We ran rev-vdW-DF2 with spin-orbit coupling on an 8-layer stack of BN in Ab Bc Ca Ab Bc Ca Ab Bc stacking (sites lettered from the bottom, anions in capitals) (remark: not checked against measurements) and found that its VBM energy at K with the top-side vacuum level set to zero is -5.054 eV, its fraction of the VBM probability density in layer 1 from the bottom is 100 %, its fraction of the VBM probability density in layer 2 from the bottom is 0.00 %, its fraction of the VBM probability density in layer 3 from the bottom is 0.00 %, its fraction of the VBM probability density in layer 4 from the bottom is 0.00 % and its fraction of the VBM probability density in layer 5 from the bottom is 0.00 %. We ran HSE06 on r2SCAN+rVV10 geometries on a 5-layer stack of MoS2 in AbA BcB CaC AcA CbC stacking (atomic planes listed from the bottom, A/B/C for anions and a/b/c for cations) (remark: not checked against measurements) and found that its Γ-point valence band edge referenced to the upper vacuum level is -5.821 eV, its fraction of the VBM probability density in layer 1 from the bottom is 3 %, its fraction of the VBM probability density in layer 2 from the bottom is 18 %, its fraction of the VBM probability density in layer 3 from the bottom is 36 %, its fraction of the VBM probability density in layer 4 from the bottom is 33 % and its fraction of the VBM probability density in layer 5 from the bottom is 10 %. When a parallel bilayer of CdI2-type CaCl2 on InSe in AbbA BcA stacking (sites lettered from the bottom, anions in capitals, strained to a common lattice) is calculated with rev-vdW-DF2 with spin-orbit coupling (remark: not checked against measurements), the E_VBM − E_vac (top-side vacuum, k at 0.19 of Γ→K) is -5.979 eV, the fraction of the VBM probability density in layer 1 from the bottom is 97 %, the fraction of the VBM probability density in layer 2 from the bottom is 3 %, the CBM energy at the Γ point referenced to the top-surface vacuum level is -4.538 eV, the CBM weight on layer 1 from the bottom is 97 % and the CBM weight on layer 2 from the bottom is 3 %. When a 5-layer stack of WSe2 in AbA BcB AbA BcB CaC stacking (atomic planes listed from the bottom, A/B/C for anions and a/b/c for cations) is calculated with DFT-LDA (remark: not checked against measurements), the valence band edge referenced to the upper vacuum level is -5.150 eV and the conduction-band minimum (CBM) measured from the upper-surface vacuum level is -4.172 eV. We ran HSE06 on r2SCAN+rVV10 geometries on the WS2/Al2Se3 heterobilayer with polar α-In2Se3-type Al2Se3 (2×2/√3×√3 interface, twist θ = 30°, polar sheet strained to commensurability, its P away from WS2, contact on its CN = 6 side) (remark: not checked against measurements) and found that its valence band maximum relative to the vacuum above (at K in the supercell's folded zone) is -6.126 eV, its fraction of the VBM probability density in layer 1 from the bottom is 0.00 %, its fraction of the VBM probability density in layer 2 from the bottom is 100 %, its conduction band minimum relative to the vacuum above (at M in the supercell's folded zone) is -4.715 eV, its CBM weight on layer 1 from the bottom is 99 % and its CBM weight on layer 2 from the bottom is 1 %. We ran rev-vdW-DF2 on an antiparallel bilayer of SnSe2 in AbC AcB stacking (under a vertical pressure of 2 GPa, sites lettered from the bottom, anions in capitals) (remark: not checked against measurements) and found that its valence band edge referenced to the upper vacuum level is -6.041 eV and its conduction-band minimum (CBM) measured from the upper-surface vacuum level is -5.510 eV. When 4-layer MoSe2 with AbA BcB CbC AcA stacking (atomic planes listed from the bottom, A/B/C for anions and a/b/c for cations) is calculated with HSE06 on r2SCAN+rVV10 geometries (remark: not checked against measurements), the Γ-point valence band edge referenced to the upper vacuum level is -5.409 eV, the fraction of the VBM probability density in layer 1 from the bottom is 9 %, the fraction of the VBM probability density in layer 2 from the bottom is 41 %, the fraction of the VBM probability density in layer 3 from the bottom is 41 %, the fraction of the VBM probability density in layer 4 from the bottom is 9 % and the E_C − E_vac,top at 0.56 of the Γ→K path is -3.866 eV. We ran rev-vdW-DF2 on 4-layer WS2 with AbA CaC AbA BcB stacking (atomic planes listed from the bottom, A/B/C for anions and a/b/c for cations) (remark: not checked against measurements) and found that its valence band edge referenced to the upper vacuum level is -5.454 eV and its conduction-band minimum (CBM) measured from the upper-surface vacuum level is -4.330 eV. When a 4-layer stack of H-MoTe2 in AbA BcB CaC BcB stacking (atomic planes listed from the bottom, A/B/C for anions and a/b/c for cations) is calculated with DFT-LDA (remark: not checked against measurements), the valence band edge referenced to the upper vacuum level is -4.972 eV and the conduction-band minimum (CBM) measured from the upper-surface vacuum level is -4.187 eV. When a bilayer of α-In2Se3 (fourfold side down) in AbBcA BaAcB stacking (atomic planes listed from the bottom, A/B/C for anions and a/b/c for cations) is calculated with rev-vdW-DF2 (remark: not checked against measurements; rough, as the gap is nearly or fully closed; a layer's own planes slip at some shifts, so it may keep its form only by symmetry), the valence band edge referenced to the upper vacuum level is -6.482 eV and the conduction-band minimum (CBM) measured from the upper-surface vacuum level is -6.520 eV. When a parallel bilayer of WSi2N4 on MoSi2N4 in AbBcBbA BcCaCcB stacking (atomic planes listed from the bottom, A/B/C for anions, layers strained to share one in-plane unit cell) is calculated with HSE06 on r2SCAN+rVV10 geometries (remark: not checked against measurements), the Γ-point valence band edge referenced to the upper vacuum level is -5.560 eV, the fraction of the VBM probability density in layer 1 from the bottom is 6 %, the fraction of the VBM probability density in layer 2 from the bottom is 94 %, the energy of the conduction band bottom at K with the top-side vacuum level set to zero is -3.373 eV, the CBM weight on layer 1 from the bottom is 100 % and the CBM weight on layer 2 from the bottom is 0.00 %. When an antiparallel-stacked HfSe2 bilayer in the AbC AcB configuration (vertical pressure P_z = 2 GPa, site labels in bottom-up order, uppercase anions) is calculated with DFT-LDA (remark: not checked against measurements), the valence band edge referenced to the upper vacuum level is -5.447 eV and the conduction-band minimum (CBM) measured from the upper-surface vacuum level is -5.269 eV. When an α-In2Se3-type monolayer of In2S3 (at +1% biaxial strain, relaxed from a polar start, fourfold metal below and sixfold above) is calculated with DFT-LDA (remark: not checked against measurements; another form is lower than the polar one), the valence band edge referenced to the upper vacuum level is -7.216 eV and the conduction-band minimum (CBM) measured from the upper-surface vacuum level is -6.117 eV. We ran rev-vdW-DF2 with spin-orbit coupling on a 0°-aligned heterobilayer with a WSe2 bottom layer, a MoSe2 top layer and the stacking sequence AbA BcB (atomic planes listed from the bottom, A/B/C for anions, layers strained to share one in-plane unit cell) (remark: not checked against measurements) and found that its VBM energy at K with the top-side vacuum level set to zero is -5.185 eV, its fraction of the VBM probability density in layer 1 from the bottom is 100 %, its fraction of the VBM probability density in layer 2 from the bottom is 0.00 %, its E_C − E_vac,top at 0.56 of the Γ→K path is -4.130 eV, its CBM weight on layer 1 from the bottom is 44 % and its CBM weight on layer 2 from the bottom is 56 %. We ran rev-vdW-DF2 on an anti-aligned ZrS2-on-GaSe bilayer in the AbbA CbA registry (atomic planes listed from the bottom, A/B/C for anions, layers strained to share one in-plane unit cell) (remark: not checked against measurements) and found that its valence band edge referenced to the upper vacuum level is -6.031 eV and its conduction-band minimum (CBM) measured from the upper-surface vacuum level is -5.432 eV. When a 3-layer stack of InSe in AbbA BaaB AbbA stacking (atomic planes listed from the bottom, A/B/C for anions and a/b/c for cations) is calculated with r2SCAN+rVV10 (remark: not checked against measurements), the E_VBM − E_vac (top-side vacuum, k at 0.15 of Γ→K) is -5.822 eV, the fraction of the VBM probability density in layer 1 from the bottom is 26 %, the fraction of the VBM probability density in layer 2 from the bottom is 49 %, the fraction of the VBM probability density in layer 3 from the bottom is 26 %, the CBM energy at the Γ point referenced to the top-surface vacuum level is -4.498 eV and the CBM weight on layer 1 from the bottom is 30 %.